| compound | space group | method | D(E) averaged from about 0.2 eV below to about 0.2 eV above E_F [states/eV per atom] |
|---|---|---|---|
| Ti2Pd3 | C2/m | vdW-DF3-opt1 | 1.055 |
| Y4PNS2 | P2/m | LDA (VWN) | 0.307 |